Simulation summary

F1 O7 Ta3 (Cmm2)
functional: r²SCANh
calculated energy gap: 3.75 eV

MgZn2-type KNa2, (21-30) facet
functional: r²SCAN
work function: 2.46 eV

Gd2 O5 Zr1 (C2/c)
functional: derived from Berry phases for the Born charges (r²SCAN)
largest principal value of Z*(Zr): 6.20 e

In4 O11 Y4 (P1)
functional: r²SCAN+rVV10
density ρ: 6.49 g/cc
energy relative to the most stable decomposition products: 125 meV atom⁻¹
cohesive energy Ec: 5.90 eV atom⁻¹

Cd4 Ge1 Se6 (Cc)
functional: perturbation theory (r²SCAN)
ion-clamped dielectric constant passed to AMSET: 6.9

Ce1 Pb1 Zr2 (Cmcm)
functional: r²SCAN
remark: the magnetic order is undecided
magnetization M: 0.34 μB per atom

O4 Te1 Zn1 (P2/c)
functional: HSE
calculated smallest valence-to-conduction band separation at the same k-point: 3.07 eV

sodium ferrite (NaFeO2) (P41212)
functional: r²SCAN+U with independent particles and r²SCAN+U's gap, at 589 nm
optical birefringence at λ = 589 nm (provided ħω is below the direct bandgap): 0.032
refractive index n at 589 nm (below the direct band gap): 2.01

C2 Nb1 Ta2 (C2/c)
functional: r²SCAN
shear modulus: 142 GPa
E-modulus: 359 GPa

Ag1 K1 Se1 (P4/nmm)
functional: r²SCAN+rVV10
magnetization M: 0.00 μB per atom

Hf1 O5 Y2 (Cmcm)
functional: r²SCAN
shear modulus: 51 GPa
E-modulus: 139 GPa

Ta5 W4 (I4/mmm)
functional: r²SCAN+rVV10
intermediate principal plasma energy normalized to the largest: 0.78
flat-surface solar absorptance: 37 %
T_vis (daylight, 10 nm thick film): 22 %
plasmonic quality factor −ε1/ε2 at 1064 nm: 0.82
R(1064 nm): 77 %
absolute reflectance anisotropy between polarizations at 1064 nm: 0 points

Pt7Cu (Fm-3m)
functional: r²SCAN
magnetization M: 0.00 μB per atom

Ge1 La4 Sb1 Te2 (P2/m)
functional: r²SCAN, for the best-conducting or the mean polarisation
lowest plasmon energy (best-conducting or mean polarization): 0.84 eV

Ge2 Mg4 Sr1 (P42/mnm)
functional: r²SCAN
V/N: 23.0 Å3/atom

LaGaBiSb (C2221)
functional: r²SCAN+rVV10
intermediate principal plasma energy normalized to the largest: 1
flat-surface solar absorptance: 46 %
T_vis (daylight, 10 nm thick film): 24 %
plasmonic quality factor −ε1/ε2 at 633 nm: 0.00
R(633 nm): 48 %
absolute reflectance anisotropy between polarizations at 633 nm: 1 points